crystal & symmetry & system & functional & remark & result \\
\hline
AsP & P21/m & sheet, 2 layers & vdW-DF2 & - & ionization energy 5.5 eV \\
Ba2IrAgN & P4/mmm & neutral Ir vacancy defect, vs. pure elements, 30 atoms/cell & r2SCAN+SOC & doubtful: it includes the strain energy of another functional's geometry & formation energy 2.6 eV \\